DFT results

Crystal & Symmetry & Case & Method & Remark & Result \\
\hline
trigonal NbZrS$_3$Te & #156 & - & r2SCAN+rVV10 & - & density of states within about 0.2 eV of the Fermi level 0.542 states/eV per atom \\
rhombohedral PdRaI$_6$ & #166 & - & DFT (PBEsol) & - & density of states within about 0.2 eV of the Fermi level 0.305 states/eV per atom; shear modulus (Hill average) 9.25 GPa; Young's modulus (Hill average) 24.07 GPa; elastic constant C11 24.32 GPa; elastic constant C12 12.62 GPa; elastic constant C13 19.48 GPa \\
tetragonal PbSnHg$_2$As$_4$ & #121 & on the lattice of Hg2SnGeAs4 & HSE12s & - & density of states within about 0.2 eV of the Fermi level 0.045 states/eV per atom \\
rhombohedral tantalum diselenide & #166 & - & optB88-vdW & - & density of states within about 0.2 eV of the Fermi level 0.586 states/eV per atom; mean Fermi velocity 4.574 10⁵ m/s \\
rhombohedral W$_2$CGe & #160 & - & r2SCAN+SOC & - & density of states within about 0.2 eV of the Fermi level 0.506 states/eV per atom; mean Fermi velocity 5.071 10⁵ m/s \\
GeNi3Si2 & P4mm & - & DFT-LDA & - & density of states within about 0.2 eV of the Fermi level 0.534 states/eV per atom \\
tetragonal ordered Hf$_{0.5}$Zr$_{0.5}$Ag & #99 & - & WC & - & density of states within about 0.2 eV of the Fermi level 0.540 states/eV per atom; mean Fermi velocity 4.761 10⁵ m/s \\
InAlGe2 & P4/mmm & - & DFT-LDA & doubtful & density of states within about 0.2 eV of the Fermi level 0.400 states/eV per atom; mean Fermi velocity 10.37 10⁵ m/s \\